{"compound": "(010)-oriented CoNiSi₂ surface", "space_group": "Pmc2₁, No. 26", "system": "thickness t = 5.8 Å", "method": "DFT (r2SCAN)", "work function [eV]": 4.30}